DFT results

r2SCAN with HSE06 band edges predicts that the oxygen self-interstitial (O_i) in tetragonal MgCu2O4 in I4_1/a has a PL band width W(300 K) for electron capture by the +1 state of 0.45 eV. r2SCAN gives a statistically disordered mixed crystal of Co21Ge0.5W1.5B6 in Fm-3m a volume of 10 Å³/atom. r2SCAN with HSE06 band edges predicts that Ga on Si's site in BaRh2Si9 in C2/c (site 8f at 0.0 0.34 0.52) has a (-/0) charge transition level above the VBM of 0.00 eV and a (-/0) charge transition level below the CBM of 0.34 eV. r2SCAN+rVV10 gives a monoclinic C14H9CuNO5(1 0 -1) slab in P2_1 (outermost layer CuO2H2, subsurface C2H, from the bulk band edges) an E_vac − E_CBM of 4.0 eV. r2SCAN with HSE06 band edges predicts that an indium vacancy defect (Vac_In) in tetragonal In2S3 in I4_1/amd (site 8e at 0 0.25 0.2) has a zero-phonon line energy E_ZPL for capture of a hole by the defect with charge +2 of 1.04 eV and a Franck-Condon shift dFC for capture of a hole by a center of charge +2 of 1.15 eV. r2SCAN with HSE06 band edges gives an oxygen vacancy defect (Vac_O) in triclinic SnTiCa2Si2O10 in P-1 (site 2i at 0.27 0.39 0.6) (remark: further charges may be stable) a (0/2+) charge transition level above the VBM of 3.60 eV and a (0/2+) charge transition level below the CBM of 1.45 eV. r2SCAN predicts that a monoclinic Sr5Ge2N6(0 0 1) slab in C2/c (outermost layer Sr, subsurface N) has an E_surf of 1.1 J/m^2. r2SCAN with HSE06 band edges predicts that fluorine replacing sulfur (F_S) in tetragonal Hg2CuBS4 in I-4 (in the growth that favours it most) has a formation energy with the Fermi level at midgap of 0.79 eV. r2SCAN gives a monoclinic MoDyO4Cl(1 0 0) slab in C2/m (outermost layer O, subsurface Cl and Mo) an outward shift δz of outer O atoms with respect to mid-slab of -0.08 angstrom. r2SCAN+rVV10 predicts that an orthorhombic GaAgTeS(1 1 0) slab in I2_12_12_1 (outermost layer AgGaTe2, subsurface S, from the bulk band edges) has an ionization energy of 5.5 eV. HSE06 predicts that Hf migration by the interstitial mechanism in TiO2 in I41/amd (anatase, charge +4) has a migration energy (Em) for three-dimensional transport of 2.11 eV. HSE06 predicts that zirconium replacing lanthanum (Zr_La) in tetragonal ZnLa2BaS5 in I4/mcm (remark: further charges may be stable) has a (0/+) charge transition level above the VBM of 1.76 eV and a (0/+) charge transition level below the CBM of 0.57 eV. r2SCAN with HSE06 band edges gives interstitial H in Mg3ZnO4 in Cm a no. of unpaired e⁻ (charge +1) of 0.00, a no. of unpaired e⁻ (charge 0) of 1 and a no. of unpaired e⁻ (charge -1) of 0.00. r2SCAN+rVV10 predicts that a statistically disordered mixed crystal of Pb0.625Fe0.375S in Fm-3m (remark: The cell didn't keep the structure that is given, since its atoms moved up to 1.3 Å from their sites and it was strained by 6%, so its values are those of a distorted form) has a ⟨Pb–S⟩ bond length of 3.01 angstrom and a ⟨Fe–S⟩ bond length of 2.82 angstrom. r2SCAN with HSE06 band edges predicts that the dysprosium self-interstitial (Dy_i) in tetragonal DyPS4 in I4_1/acd (in the growth that favours it most) has a formation energy E_f of the defect with charge +3 for a Fermi level at the top of the valence band of -1.82 eV, a formation energy E_f of the defect with charge +2 for a Fermi level at the top of the valence band of 0.21 eV, a formation energy E_f of the defect with charge +1 for a Fermi level at the top of the valence band of 1.79 eV and a formation energy E_f of the defect with charge 0 for a Fermi level at the top of the valence band of 4.78 eV. r2SCAN+U predicts that a monoclinic V2NiO6(1 1 0) slab in C2/c (outermost layer O (out of VO2), subsurface VO (out of VO2) and O) has a site-projected magnetic moment of the outermost Ni atoms of 1.67 Bohr magnetons.